DFT results

r²SCAN run on zirconium mercury sulfide (ZrHgS2) in C2/c, (100) surface plane, 6.2 Å thick finished: E_surf = 0.40 J m⁻²
BEEF-vdW run on Hf2CuGa2 in P4/mbm, (100) surface, 9.5 Å film (remark: doubtful: it includes the strain energy of another functional's geometry) finished: E_surf = 1.85 J m⁻²
rev-vdW-DF2 run on Nb2Pt3 in Immm, (001) surface, 14.2 Å film (remark: doubtful: it includes the strain energy of another functional's geometry) finished: E_surf = 2.79 J m⁻²
HSE run on ordered Sr0.5Ca0.5Ag in P4/mmm, (110) surface plane, 5.3 Å thick (remark: doubtful: it includes the strain energy of another functional's geometry) finished: E_surf = 0.51 J m⁻²
PET-OMat-S (machine-learned potential) run on intermetallic YbHg in Pm-3m, (110) surface plane, 10.4 Å thick finished: E_surf = 0.83 J m⁻²
r²SCAN run on La6ZnBi2 in P-62m, (10-10) surface, 7.5 Å film finished: E_surf = 0.81 J m⁻²
HISS run on geikielite (TiMgO3), (10-11) surface plane, 4.2 Å thick (remark: doubtful: it includes the strain energy of another functional's geometry) finished: E_surf = 1.24 J m⁻²
HSE run on strontium platinum silicide (SrPt2Si) in P6_222, (11-20) surface plane, 4.1 Å thick (remark: doubtful: it includes the strain energy of another functional's geometry) finished: E_surf = 1.22 J m⁻²
HISS run on intermetallic AgCu3Au4Sn4 in C2/m, (010) surface plane, 19.6 Å thick (remark: doubtful: it includes the strain energy of another functional's geometry) finished: E_surf = 0.88 J m⁻²
vdW-DF-cx run on intermetallic ScNi2Al2 in P4/nmm, (100) surface plane, 5.7 Å thick (remark: doubtful: it includes the strain energy of another functional's geometry) finished: E_surf = 1.91 J m⁻²
GGA-PBEsol run on intermetallic SrCa2Cu9 in C2/m, (100) surface plane, 12.6 Å thick finished: E_surf = 1.04 J m⁻²
HSE run on intermetallic PdNi4 in I4/m, (110) surface plane, 8.0 Å thick (remark: doubtful: it includes the strain energy of another functional's geometry) finished: E_surf = 1.57 J m⁻²
GGA-PBEsol run on TiNbMoZn in P4mm, (110) surface, 9.2 Å film finished: E_surf = 2.29 J m⁻²
PET-MAD-S 1.6 (machine-learned potential) run on AlB2-type YB2, (10-11) surface plane, 11.4 Å thick finished: E_surf = 2.03 J m⁻²
HSE run on ytterbium nickel phosphide (YbNi4P2) in P4_2/mnm, (001) surface plane, 3.5 Å thick (remark: doubtful: it includes the strain energy of another functional's geometry) finished: E_surf = 1.63 J m⁻²
PET-OMat-S (machine-learned potential) run on YRhIn in P-62m, (10-10) surface, 12.8 Å film finished: E_surf = 1.08 J m⁻²
DFT-LDA run on cesium lead bromide (CsPbBr3) in Cmcm, (100) surface plane, 8.9 Å thick (remark: doubtful: it includes the strain energy of another functional's geometry) finished: E_surf = 0.25 J m⁻²
SOGGA run on Zr3NO in R-3, (0001) surface, 20.8 Å film (remark: doubtful: it includes the strain energy of another functional's geometry) finished: E_surf = 1.86 J m⁻²
GGA-PBEsol run on intermetallic Au3InAl in P2_1/m, (001) surface plane, 16.1 Å thick finished: E_surf = 0.74 J m⁻²
MEAM (force field) run on intermetallic Fe5CoNi4 in P4/m, (101) surface plane, 8.9 Å thick finished: E_surf = 2.42 J m⁻²
HSE run on lanthanum antimonide (LaSb) in P4/mmm, (110) surface plane, 8.8 Å thick (remark: doubtful: it includes the strain energy of another functional's geometry) finished: E_surf = 0.71 J m⁻²
r²SCAN run on intermetallic CaBi in P4/mmm, (110) surface plane, 7.9 Å thick finished: E_surf = 0.51 J m⁻²
PET-MAD-S 1.6 (machine-learned potential) run on intermetallic ScV2 in I4/mmm, (101) surface plane, 9.0 Å thick finished: E_surf = 2.03 J m⁻²
r²SCAN+SOC run on intermetallic Ag5Cu4 in P-3m1, (10-10) surface plane, 9.6 Å thick (remark: doubtful: it includes the strain energy of another functional's geometry) finished: E_surf = 1.03 J m⁻²